Calculated properties

gas-phase reaction Pt(NH<sub>2</sub>)Cl(CO)<sub>2</sub> + NH<sub>3</sub> → Pt(NH<sub>2</sub>)<sub>2</sub>(CO)<sub>2</sub> + HCl; collision-limit rate theory on ωB97M-V//ωB97X-D3(BJ) (remark: this method missed its lab check on rates; no saddle was found, and the real rate may be far lower); log10 P<sub>rxn</sub> per collision (upper limit, 100 °C, high-P limit) -13.6; log10 P<sub>rxn</sub> per collision (upper limit, 200 °C, high-P limit) -10.8; log10 P<sub>rxn</sub> per collision (upper limit, 300 °C, high-P limit) -9.0; log10 P<sub>rxn</sub> per collision (upper limit, 400 °C, high-P limit) -7.7
homogeneous gas reaction in which Ga(C<sub>2</sub>H<sub>5</sub>)<sub>2</sub>(CH<sub>3</sub>) and Al(CH<sub>3</sub>)<sub>3</sub> swap ligands to yield Ga(C<sub>2</sub>H<sub>5</sub>)(CH<sub>3</sub>)<sub>2</sub> and Al(C<sub>2</sub>H<sub>5</sub>)(CH<sub>3</sub>)<sub>2</sub>; collision-limit rate theory on ωB97M-V//ωB97X-D3(BJ) (remark: not checked against measurements; no saddle was found, and the real rate may be far lower); log10 P<sub>rxn</sub> per collision (upper limit, 100 °C, high-P limit) -0.1; log10 P<sub>rxn</sub> per collision (upper limit, 200 °C, high-P limit) -0.1; log10 P<sub>rxn</sub> per collision (upper limit, 300 °C, high-P limit) -0.1; log10 P<sub>rxn</sub> per collision (upper limit, 400 °C, high-P limit) -0.1